Computed values

1. the aqueous cleavage of the Si-O bond of SiF3-OB(OH)3⁻ (a cluster model of borosilicate glass) by HF, 3 further explicit waters, etchant at 1 mol/L, associative path: ωB97M-V/SMD//B3LYP-D4 (remark: this method missed its lab check) gas-phase electronic contribution to the activation free energy at 25 °C 22.8 kJ mol⁻¹, continuum solvation contribution to ΔG‡ at 25 °C 2.0 kJ mol⁻¹, ZPE contribution to ΔG‡ at 25 °C -3.5 kJ mol⁻¹, ΔH‡_thermal (25 °C, excl. ZPE) -1.2 kJ mol⁻¹, contribution of the entropy of activation to ΔG‡ at 25 °C (−TΔS‡) 3.4 kJ mol⁻¹
2. the aqueous oxidation of the Si-Si bond of SiH3-SiH3 (a cluster model of silicon) by HO2⁻, 3 further explicit waters, etchant at 1 mol/L, multistep oxidation: ωB97M-V/SMD//B3LYP-D4 (remark: this method missed its lab check) gas-phase electronic contribution to the activation free energy at 25 °C -60.6 kJ mol⁻¹, continuum solvation contribution to ΔG‡ at 25 °C 65.7 kJ mol⁻¹, ZPE contribution to ΔG‡ at 25 °C 2.6 kJ mol⁻¹, ΔH‡_thermal (25 °C, excl. ZPE) 2.0 kJ mol⁻¹, contribution of the entropy of activation to ΔG‡ at 25 °C (−TΔS‡) 41.2 kJ mol⁻¹
3. hydrolytic cleavage of the gallium–arsenic bond of the GaAs model compound Ga(OH)₂(H₂O)-AsH₂ by H₃O⁺ in aqueous acid, hydrolysis in 1 M etchant with 3 extra explicit solvent waters: ωB97M-V/SMD//B3LYP-D4 (remark: this method missed its lab check; the metal has fewer neighbors than in many solids, so may react far more easily than its film; the metal may hold too few waters; ωB97M-V's barriers on metals are below measured ones) gas-phase electronic contribution to the activation free energy at 25 °C 136.8 kJ mol⁻¹, continuum solvation contribution to ΔG‡ at 25 °C -49.2 kJ mol⁻¹, ZPE contribution to ΔG‡ at 25 °C -15.0 kJ mol⁻¹, ΔH‡_thermal (25 °C, excl. ZPE) -0.6 kJ mol⁻¹, contribution of the entropy of activation to ΔG‡ at 25 °C (−TΔS‡) 1.3 kJ mol⁻¹
4. Si–O bond cleavage in Si(OH)₃-OSi(OH)₃ (a cluster model of SiO₂) by HF₂⁻ in aqueous solution, extra explicit waters: 6, etchant: 1 M, mechanism: associative: ωB97M-V/SMD//B3LYP-D4 (remark: this method missed its lab check) gas-phase electronic contribution to the activation free energy at 25 °C -73.5 kJ mol⁻¹, continuum solvation contribution to ΔG‡ at 25 °C 40.4 kJ mol⁻¹, ZPE contribution to ΔG‡ at 25 °C 15.2 kJ mol⁻¹, ΔH‡_thermal (25 °C, excl. ZPE) -5.6 kJ mol⁻¹, contribution of the entropy of activation to ΔG‡ at 25 °C (−TΔS‡) 68.5 kJ mol⁻¹